[r2SCAN meta-GGA] YMg2Pd3 (space group P4/mmm): σ_abs/V for a small spherical nanoparticle in water at λ = 400–700 nm = 31 μm²/μm³, σ_abs/V for a small spherical nanoparticle in water at λ = 700–1350 nm = 4.5 μm²/μm³
[r2SCAN meta-GGA] Sc4TiN5 (space group I4/mmm): ε″ (interband, 0.5 eV) = 25, ε″ (interband, 0.75 eV) = 8.5, ε″ (interband, 1 eV) = 3.1, ε″ (interband, 1.25 eV) = 1.7, ε″ (interband, 1.5 eV) = 1.3, ε″ (interband, 2 eV) = 1.5
[r2SCAN+rVV10] PbAt2 (space group R-3m): convex hull distance ΔE_hull = 0.0 meV per atom, mass per unit volume = 7.76 g/cm³, formation enthalpy with spin-orbit coupling = -0.422 eV atom⁻¹
[r2SCAN+rVV10] C32H28Cl2CuN4O2 (space group P-1): magnetic moment per atom = 0.01 μ_B/atom
[r2SCAN meta-GGA] MgIn8Sn2 (space group C2/m), 119Sn Mössbauer spectrum: Sn isomer shift relative to CaSnO3 or SnO2 = 2.50 mm/s, ΔE_Q(Sn) = -0.49 mm/s, V_zz(Sn) = 5.82 ×10²¹ V/m², Sn-site field-gradient asymmetry parameter = 0.31
[r2SCAN meta-GGA] Zr6CoGe2 (space group P-62m): formation energy from the elements = -0.56 eV atom⁻¹
[r2SCAN+U] MgZnNiF6 (space group P-31c): hole effective mass in the ab plane = 9.6 m0, hole eff. mass (c direction) = 5.8 m0
[r2SCAN meta-GGA] wittichenite BiCu3S3: mean Bader effective charge Q_B of Bi = 1.24 e, mean Bader effective charge Q_B of Cu = 0.47 e, mean Bader effective charge Q_B of S = -0.88 e